Calculated properties

| Crystal | Symmetry | Case | Theory | Remark | Result |
|---|---|---|---|---|---|
| Rh_Al at the Σ3 (111)[1-10] STGB in CsCl-type RhAl | - | substituting on the most open Al site, one antisite atom per 0.61 nm² | DFT-r2SCAN | not checked against measurements | solute binding energy relative to a substitutional site in bulk RhAl, negative if bound -0.50 eV |
| reaction Al(CH3)(Cp)* → Al(CH3)* + (Cp)* on Al/Co-terminated CoAl(110) | - | - | harmonic transition-state theory on rev-vdW-DF2 | this method missed its lab check on barriers | log10(k1/s⁻¹), forward step, T = 200 °C 7.6; log10(k1/s⁻¹), forward step, T = 300 °C 8.6; log10(k1/s⁻¹), forward step, T = 400 °C 9.3; log10 kb (s⁻¹ per site, unit coverages) at 300 °C 8.6 |
| free-standing ZrO2 slab (parent phase: tetragonal P42/nmc, orientation: (101), cation layers: 5) | - | each surface loses 2 O per 45 Å² cell and gains 2 F per O lost, hkl referred to a 3.6 × 3.6 × 5.2 Å cell | r2SCAN+rVV10 | the same calculation in HSE06 missed its lab check; the k-mesh can miss a band edge | ionisation energy I from bulk Ev (mean of top and bottom faces) 9.10 eV |
| W adsorbed on free-standing single-layer 2H-WSe2 | - | - | dielectric-dependent range-separated hybrid r2SCAN | a charge is only barely stable | favored charge state with the Fermi energy at the gap centre 0.00 e; highest thermodynamically stable charge state 1 e; minimum stable charge state -2 e |
| IrAl(211) surface | Pm-3m, cubic | - | RPBE//rev-vdW-DF2 | not checked against measurements | work function 4.5 eV |
| Ge–Re pair (neutral atoms, isolated) | - | lowest-lying state found, central collision (b = 0), energy in the centre-of-mass frame | scalar-relativistic r2SCAN | not checked against measurements | closest-approach distance at 300 eV 0.892 Å; closest-approach distance at 1000 eV 0.665 Å; closest-approach distance at 3000 eV 0.4919 Å |
| SiON wet-etch step in which HF cleaves the Si-O bond of the model cluster Si(NHSiH3)(OSiH3)(OH)-OSiH3 in water | - | 3 additional explicit H₂O, etchant at 1 mol L⁻¹, associative reaction path | ωB97M-V/SMD//B3LYP-D4 | this method missed its lab check | ΔG‡ at 25 °C (maximum rise in G from the reactants or any prior minimum) 55.3 kJ/mol; log₁₀(k_TST/s⁻¹) per bond (25 °C, [etchant] = 1 M) 3.1; Eyring log(k2/M⁻¹ s⁻¹) per bond at 25 °C and infinite dilution 3.1 |
| titanium(IV) carbide (TiC) | Fm-3m, cubic | C-site Zn | PBEsol on r2SCAN geometries | not checked against measurements | dissolution energy of Zn with bulk Zn and diamond as reference states 3.31 eV |
| NH adsorbed on bare Co(0001) | - | coverage 1.19 per nm², intact | rev-vdW-DF2 | - | shortest N-Co bond length between adsorbate and surface 1.86 Å |
| bare W(110) surface | - | ordered monolayer of the alkyne C20H38 (R-C≡CH → RCC* + ½ H2, R = octadecyl) | r2SCAN+rVV10 on rev-vdW-DF2 geometries | not checked against measurements; a small difference, which magnifies errors | differential reaction energy per molecule from 3.54 to 4.04 molecules/nm² (negative = favorable) -3.8 eV; differential reaction energy per molecule from 4.04 to 4.72 molecules/nm² (negative = favorable) -6.0 eV |
| monoclinic (P21/c) HfO2 with Ti on 6.25% of the cation sites | - | stress-free, one quasi-random Hf30Ti2O64 cell | r2SCAN+rVV10 | - | Q_Bader(Ti), mean 2.35 e; Q_Bader(Hf), mean 2.72 e; Q_Bader(O), mean -1.35 e |
| amorphous SiO2 with 4.1 OH per nm² | - | reaction O-H* + O-Zr(C5H5)(NMe2)2* → (O)2Zr(C5H5)(NMe2)* + HNMe2 (later ligand exchange; following O-H* + ZrCp(NMe2)3 → O-Zr(C5H5)(NMe2)2* + HNMe2; the grafted Zr is bonded to one O of the surface), 1.45 nm² cell | ωB97M-V//r2SCAN+rVV10 | not checked against measurements; one patch of a glass that a learned potential made | net reaction energy to the desorbed, separated products 0.05 eV; surface reaction energy excluding product desorption -0.59 eV; E_des of the gaseous product 0.64 eV |
| reaction of AlCl3 with SiHCl3 to form Al(SiCl3)Cl2 and HCl in the gas phase | - | - | ωB97X-D3(BJ) | - | R_Al–Cl (reacting bond in reactant 1) 2.07 Å; Mayer bond order of the reacting Al-Cl bond in the first reactant 1.27; first reactant's Hirshfeld charge on aluminum 0.54 e; separation between the H and Si atoms of the second reactant's reacting bond 1.47 Å; MBO(H–Si) for the reacting bond in the second reactant 0.94 |
| wurtzite AlN with 16.7% Nd on the cation sublattice | - | σ = 0, monodomain, single SQS configuration, Al40Nd8N48 | DFT-r2SCAN | the same calculation in r2SCAN+rVV10 missed its lab check | 33 component of the piezoelectric strain tensor d 6.1 pm/V; 31 component of the piezoelectric strain tensor d -2.9 pm/V; 15 component of the piezoelectric strain tensor d -5.3 pm/V; thin-film piezoelectric coefficient d33,f along c, substrate-clamped 4.10 pm/V |
| clean Cu(111) surface | - | inhibitor layer of CF3COOH (bound by CF3COOH → C2O2F3* + ½ H2), cell footprint 1.48 nm² | RPBE//r2SCAN+rVV10 | r2SCAN+rVV10 missed its lab check on layers' densities and losses | saturation density of molecules, until sites are exhausted or further molecules bind over 0.5 eV more weakly than the first 4.0 molecules per nm² |
| zincblende AlN with 8.33% Ga cation substitution | - | fully relaxed Al44Ga4N48 supercell, one special quasi-random structure | DFT-PBEsol | not checked against measurements | energy referenced to the wurtzite polymorph 39.6 meV per formula unit |
| cobalt disilicide (CoSi2) | Fm-3m, cubic | fluorite structure, uniaxial compression along [111], other stress components relaxed | RPBE | - | true stress in compression at 0.8% strain 1.83 GPa; true stress in compression at 2% strain 4.79 GPa; true stress in compression at 4% strain 10.1 GPa; true stress in compression at 6% strain 15.8 GPa |
| In-Ga-Zn oxide (amorphous, 3:1:1 metal atomic ratio) | - | O atom (bonded to 2 In and 1 Ga; 2.90 Å from the defect) at an O vacancy (charge 0; the missing O was bonded to 3 In and 1 Ga; nearest metals Ga at 1.6 Å, In at 1.8 Å, In at 2.4 Å, In at 2.7 Å and In at 3.4 Å) | DFT-r2SCAN | such values missed their lab check; a learned potential made the glass | ¹⁷O quadrupole coupling C_Q (eQV_zz/h) 5.69 MHz; electric field gradient asymmetry parameter 0.79 |
| the gas-phase abstraction GeCl2 + H → GeCl + HCl | - | - | ωB97X-D3(BJ) | - | entropy of the doublet transition state relative to the separated reactants at 298 K and 1 bar -89.3 J/(mol K); zero-point energy correction to the activation enthalpy from separated reactants (doublet pathway) 9.7 kJ/mol |
| zircon-type hafnium(IV) silicate | - | vacant Si site, charge -1, spin 1/2, about C1 symmetry, nucleus: O with 1 O at 1.31 Å, part of the defect and with the most spin | r2SCAN on HSE06 geometries | in a test radical the isotropic part was over 25% off the all-electron value | isotropic ¹⁷O HFCC -98.2 MHz; ¹⁷O axial hyperfine parameter b with A∥ = a + 2b -114 MHz |
| Au–Pb pair (neutral atoms, isolated) | - | CM-frame energies, classical scattering off the repulsive wall of the lowest electronic state found | scalar-relativistic Hartree-Fock | not checked against measurements | cross section for momentum transfer at an energy of 100 eV 6.28 Å²; cross section for momentum transfer at an energy of 300 eV 4.19 Å²; cross section for momentum transfer at an energy of 1000 eV 2.46 Å²; cross section for momentum transfer at an energy of 3000 eV 1.41 Å² |
| free-standing HfO2 slab (parent phase: tetragonal P42/nmc, orientation: (110), cation layers: 7) | - | indices based on a 3.6 × 3.6 × 5.2 Å unit cell, bare surfaces, symmetry preserved | r2SCAN+rVV10 | not checked against measurements; keeps its phase only while its symmetry is held | mean bond length in cation plane 1 from each surface, averaged over both sides 2.068 Å; mean bond length in cation plane 2 from each surface, averaged over both sides 2.136 Å; mean bond length in cation plane 3 from each surface, averaged over both sides 2.146 Å; mean bond length in cation plane 4 from each surface, averaged over both sides 2.140 Å |
| gas-phase dissociative ionization e⁻ + Ti(NMe2)(OH) → Ti(NMe2) + OH⁺ + 2 e⁻ | - | - | CCSD(T)//ωB97X-D3(BJ) | not checked against measurements; a ground state's spin is unsure | thermodynamic energy threshold E_thr at 0 K 18.37 eV |
| single Ir adatom at an Si-substituted B-type step of Ir(111), with every second edge atom replaced by Si | - | - | transition-state theory on PBEsol with r2SCAN+rVV10's prefactor | the same calculation in r2SCAN+rVV10 missed its lab check on barriers; the adatom is metastable, as it's lower once it enters or rearranges the surface; the added element's arrangement is assumed | step-down hop rate per path at 25 °C 20 s⁻¹; step-down hop rate per path at 100 °C 3300 s⁻¹; step-down hop rate per path at 250 °C 1.1e+06 s⁻¹; step-down hop rate per path at 400 °C 2.9e+07 s⁻¹ |